At the optB88-vdW level, the (100) surface of Au4InSnSb2 in I4/mmm (11.3 Å film) (remark: doubtful: it includes the strain energy of another functional's geometry) shows a surface energy of 0.47 J/m^2.
At the PBEsol level, a (100) slab of Rh2Sb in Pnma (film 5.7 angstroms in thickness) shows a surface energy of 1.02 J/m^2.
According to HSE06, a (11-20) slab of BaPd2Ga in P63/mmc (film 8.8 angstroms in thickness) (remark: doubtful: it includes the strain energy of another functional's geometry) has a surface energy of 0.77 J/m^2.
At the optB88-vdW level, the (001) surface of Ti3Cu2Al4 in C2/m (20.3 Å film) (remark: doubtful: it includes the strain energy of another functional's geometry) shows a surface energy of 1.69 J/m^2.
At the HSE06 level, the (100) surface of VSnO4 in I41md (9.8 Å film) (remark: doubtful: it includes the strain energy of another functional's geometry) shows a surface energy of 0.78 J/m^2.
At the optB88-vdW level, a (010) slab of Ba2CaF6 in Immm (film 11.9 angstroms in thickness) (remark: doubtful: it includes the strain energy of another functional's geometry) shows a surface energy of 1.57 J/m^2.
At the vdW-DF-C09 level, a (010) slab of In2GaP2Sb in Imm2 (film 18.8 angstroms in thickness) (remark: doubtful: it includes the strain energy of another functional's geometry) shows a surface energy of 0.83 J/m^2.
According to r2SCAN, a (001) slab of FeCoNi in Pnma (film 3.7 angstroms in thickness) has a surface energy of 2.25 J/m^2.
At the PET-OMAD-S (machine-learned potential) level, a (110) slab of ScHfZn2 in Fm-3m (film 9.3 angstroms in thickness) shows a surface energy of 1.59 J/m^2.
At the HISS+SOC level, the (11-20) surface of LaIrAl2 in R3m (10.9 Å film) (remark: doubtful: it includes the strain energy of another functional's geometry) shows a surface energy of 1.38 J/m^2.
At the PBEsol level, a (100) slab of LaBi2Sb2 in Cmcm (film 9.0 angstroms in thickness) shows a surface energy of 0.63 J/m^2.
According to r2SCAN, a (001) slab of Pd2Al in Pnma (film 7.8 angstroms in thickness) has a surface energy of 1.77 J/m^2.
According to r2SCAN+rVV10, a (001) slab of Ru4Ni3 in C2/m (film 15.2 angstroms in thickness) has a surface energy of 3.15 J/m^2.
According to r2SCAN, the (010) surface of MnRh6Al5 in Cmmm (12.6 Å film) has a surface energy of 2.19 J/m^2.
According to HISS, a (100) slab of Y2GaSi2 in Immm (film 4.0 angstroms in thickness) (remark: doubtful: it includes the strain energy of another functional's geometry) has a surface energy of 1.27 J/m^2.
At the HSE06 level, a (101) slab of SrMg4 in I4/m (film 12.8 angstroms in thickness) (remark: doubtful: it includes the strain energy of another functional's geometry) shows a surface energy of 0.75 J/m^2.
According to HSE06, a (001) slab of Ta5NbMo6 in Immm (film 13.5 angstroms in thickness) (remark: doubtful: it includes the strain energy of another functional's geometry) has a surface energy of 3.02 J/m^2.
At the WC level, a (010) slab of Sr2Ga2Al in C2/m (film 6.9 angstroms in thickness) (remark: doubtful: it includes the strain energy of another functional's geometry) shows a surface energy of 0.93 J/m^2.
According to rSCAN, a (11-20) slab of Bi2Sb2Te3 in R-3m (film 10.9 angstroms in thickness) (remark: doubtful: it includes the strain energy of another functional's geometry) has a surface energy of 0.39 J/m^2.
According to HSE06, a (001) slab of LaPtGe2 in Cmcm (film 6.6 angstroms in thickness) (remark: doubtful: it includes the strain energy of another functional's geometry) has a surface energy of 1.11 J/m^2.
According to r2SCAN-L, a (001) slab of PtPd2Cu in Cmcm (film 9.6 angstroms in thickness) (remark: doubtful: it includes the strain energy of another functional's geometry) has a surface energy of 1.60 J/m^2.
At the PBEsol level, the (11-20) surface of AlB2 in P6/mmm (6.0 Å film) shows a surface energy of 2.39 J/m^2.
According to PBEsol, a (001) slab of NbGa in I41/amd (film 19.7 angstroms in thickness) has a surface energy of 2.44 J/m^2.
According to PET-OMat-S (machine-learned potential), the (100) surface of YbCuAs2 in P4/nmm (9.7 Å film) has a surface energy of 1.11 J/m^2.
At the SevenNet-l3i5 (machine-learned potential) level, the (11-20) surface of LaPbSbO6 in P312 (10.9 Å film) shows a surface energy of 0.94 J/m^2.
According to PET-MAD-S 1.6 (machine-learned potential), the (001) surface of AuAsTe in P21/c (12.9 Å film) has a surface energy of 0.40 J/m^2.
At the optB88-vdW level, a (001) slab of Sr3Au2Sn2 in C2/m (film 7.6 angstroms in thickness) (remark: doubtful: it includes the strain energy of another functional's geometry) shows a surface energy of 0.73 J/m^2.
According to MACE-MPA-0 (machine-learned potential), a (0001) slab of Pd3In in P63/mmc (film 9.1 angstroms in thickness) has a surface energy of 1.17 J/m^2.
According to r2SCAN+SOC, the (11-20) surface of TaNb2WC4 in R3m (6.3 Å film) (remark: doubtful: it includes the strain energy of another functional's geometry) has a surface energy of 3.00 J/m^2.
According to HSE06, the (100) surface of ZrCo2P2 in I4/mmm (7.3 Å film) (remark: doubtful: it includes the strain energy of another functional's geometry) has a surface energy of 2.17 J/m^2.
At the PBEsol level, a (010) slab of SrCaHgAs2 in Cmc21 (film 17.0 angstroms in thickness) shows a surface energy of 0.76 J/m^2.
At the LDA level, a (110) slab of TaNiAl2 in P4/mmm (film 8.0 angstroms in thickness) (remark: doubtful: it includes the strain energy of another functional's geometry) shows a surface energy of 2.17 J/m^2.